Calculated properties

Calculations on aqueous-phase scission of the silicon–oxygen bond in SiF3-OSi(OH)2F (a molecular model for SiO2) by the OH⁻ ion (explicit solvation by 3 further H2O, 1 mol dm⁻³ etchant, by an associative mechanism) with ωB97M-V/SMD//B3LYP-D4 (remark: this method missed its lab check; the vibrations don't confirm a saddle) yield a ΔE‡_el (separated reactants → TS1, Si-O bond formation) of -115.1 kJ mol⁻¹.
With ωB97M-V/SMD//B3LYP-D4, we obtain for the aqueous oxidation of the Si-Si bond of SiH-Si under the dimer of a nine-atom cage cut from Si(100) and capped with H (a cluster model of silicon) by HO2⁻ (with 3 extra water molecules treated explicitly, 1 mol L⁻¹ etchant, oxidation via a multistep mechanism) (remark: this method missed its lab check; the vibrations don't confirm a saddle) a ΔE‡_el (separated reactants → TS1, Si-O bond formation) of -21.9 kJ mol⁻¹.
With ωB97M-V/SMD//B3LYP-D4, we obtain for the aqueous oxidation of the Si-H bond of SiH2F-H by H2O2 (3 further explicit waters, etchant at 1 mol/L, multistep oxidation) (remark: this method missed its lab check; no saddle was found, so a constrained structure stands in for it) a ΔE‡_el (separated reactants → TS1, Si-O bond formation) of -19.7 kJ mol⁻¹.
Calculations on aqueous F⁻ attack on cluster-modeled low-k organosilicate (SiF3-CH3) with Si-C bond rupture (1 further explicit water, etchant at 1 mol/L, associative path) with ωB97M-V/SMD//B3LYP-D4 (remark: this method missed its lab check; no saddle was found, so a constrained structure stands in for it; with so few waters the separated reactants lie too high, so the etchant seems too reactive) yield a ΔE‡_el (separated reactants → TS1, Si-F bond formation) of -12.5 kJ mol⁻¹.